Simulation summary

According to PBEsol, B1-phase AlN with Ga occupying 16.7% and Y occupying 16.7% of cation sites (fully relaxed, single Al32Ga8Y8N48 SQS) (remark: the same calculation in r2SCAN+rVV10 missed its lab check) has an energy difference from the wurtzite phase, E − E_wurtzite of 305.6 meV per formula unit.
At the HSE06 on r2SCAN+rVV10 geometries level, Sr/Hf co-substituted AlN in the layered hexagonal phase, kept flat, with cation-site fractions of 4.17% and 4.17%, respectively (fully relaxed, single Al44Sr2Hf2N48 SQS) (remark: not checked against measurements) shows an energy difference from the wurtzite phase, E − E_wurtzite of 232.6 meV per formula unit.
At the r2SCAN+rVV10 level, zinc blende GaN with Be on 16.7% of the cation sites and Ti on 16.7% of the cation sites (stress-free, one quasi-random Ga32Be8Ti8N48 cell) (remark: not checked against measurements) shows an energy difference from the wurtzite phase, E − E_wurtzite of 6.1 meV per formula unit.
At the PBEsol level, Li/B co-substituted ZnO in the layered hexagonal phase, kept flat, with cation-site fractions of 8.33% and 8.33%, respectively (fully relaxed, single Zn40Li4B4O48 SQS) (remark: not checked against measurements) shows an energy difference from the wurtzite phase, E − E_wurtzite of 166.7 meV per formula unit.
According to LDA, zinc blende AlN with Li on 8.33% of the cation sites and Ti on 16.7% of the cation sites (stress-free, one quasi-random Al36Ti8Li4N48 cell) (remark: not checked against measurements) has an energy difference from the wurtzite phase, E − E_wurtzite of 98.7 meV per formula unit.
According to r2SCAN, Be/Ge co-substituted GaN in the layered hexagonal phase, kept flat, with cation-site fractions of 16.7% and 16.7%, respectively (fully relaxed, single Ga32Be8Ge8N48 SQS) (remark: not checked against measurements) has an energy difference from the wurtzite phase, E − E_wurtzite of 470.1 meV per formula unit.
According to LDA, Zn/Si co-substituted Al0.67Sc0.33N in the layered hexagonal phase, kept flat, with cation-site fractions of 2.08% and 2.08%, respectively (fully relaxed, single Al30Sc16SiZnN48 SQS) (remark: not checked against measurements) has an energy difference from the wurtzite phase, E − E_wurtzite of 36.3 meV per formula unit.
According to r2SCAN, lithium and silicon co-doped zinc blende AlN, 4.17 at.% Li and 8.33 at.% Si on the cation sublattice (fully relaxed, single Al42Si4Li2N48 SQS) (remark: not checked against measurements) has an energy difference from the wurtzite phase, E − E_wurtzite of 75.9 meV per formula unit.
At the HSE06 on r2SCAN+rVV10 geometries level, Be/Sn co-substituted AlN in the layered hexagonal phase, kept flat, with cation-site fractions of 16.7% and 16.7%, respectively (fully relaxed, single Al32Be8Sn8N48 SQS) (remark: not checked against measurements) shows an energy difference from the wurtzite phase, E − E_wurtzite of 290.7 meV per formula unit.